Computed values

Task: estimate the LAK on r2SCAN geometries result for Ge-substituted α-Ga2O3 (R-3c) ([Ge] = 2.6×10²¹ cm⁻³, 6.25% of Ga sites) (regularly spaced neutral dopants, constrained to the pristine r2SCAN cell, no SO coupling) (remark: the same calculation in HSE06 missed its lab check).
Answer: Fermi level relative to the valence band maximum 5.370 eV, electron conductivity effective mass 0.535 m_e and bare plasma energy 2.58 eV